Calculated properties

GGA-PBEsol predicts that the (001) surface of Ni2B (space group Pnma) (9.3 Å film) has a work function of 4.99 eV. GGA-PBEsol gives the (100) facet of In$_3$Pd$_2$Ca$_2$ (space group C2/m, #12) (t$_{film}$ = 9.5 Å) a work function of 3.43 eV. HSEsol predicts that the (001) surface of La2PdAs (space group Cmcm) (4.4 Å film) has a work function of 2.77 eV. GGA-PBEsol gives the (001) facet of RhV$_4$ (space group C2/m, #12) (t$_{film}$ = 13.1 Å) a work function of 3.97 eV. GGA-PBEsol predicts that a slab model of the (100) surface of Cu$_5$NiPt$_4$ (slab thickness of about 13 Å, indexed in the ordered cell, Cu atoms nearest the surface replaced with Ru) has a work function of 4.90 eV. GGA-PBEsol gives the (101) facet of CoCr$_2$B$_2$ (space group P4/mbm, #127) (t$_{film}$ = 5.2 Å) (remark: doubtful) a work function of 4.43 eV. r2SCAN-L gives a slab model of the (110) surface of Al$_2$InNi$_3$ (~8 Å thick, indexed on the ordered crystal's axes) a work function of 4.58 eV. r2SCAN meta-GGA gives the (101) surface of RhSn2 (space group I4/mcm) (4.2 Å film) a work function of 4.62 eV. vdW-DF-C09 gives the (10$\bar{1}$1) facet of Sn$_4$Rh$_3$ (space group R$\bar{3}$m, #166) (t$_{film}$ = 10.5 Å) a work function of 4.20 eV. GGA-PBEsol gives a slab model of the (110) surface of Y$_5$Te (ca. 13 Å thick, outermost yttrium exchanged for lutetium) a work function of 3.04 eV. r2SCAN+SOC predicts that the (111) facet of tantalum dihydride (space group Fm$\bar{3}$m, #225) (t$_{film}$ = 20.8 Å) has a work function of 4.03 eV. mBEEF predicts that the (10-10) surface of BaPd2Ga (space group P63/mmc) (7.6 Å film) has a work function of 3.10 eV. WC predicts that the (111) surface of Ti3Ga (space group Pm-3m) (6.9 Å film) has a work function of 3.90 eV. r2SCAN meta-GGA predicts that a neutral Se-on-Cu antisite in a sheet of CuBiSeTe (32-atom cell) (remark: doubtful) has a work function of 4.79 eV. DFT-LDA gives the (110) facet of Zn$_2$Pt$_3$V (space group P4/mmm, #123) (t$_{film}$ = 7.8 Å) a work function of 4.70 eV. HSE06 hybrid DFT predicts that the (100) facet of NiFeZrSi$_2$ (space group I$\bar{4}$m2, #119) (t$_{film}$ = 3.7 Å) (remark: doubtful) has a work function of 4.06 eV.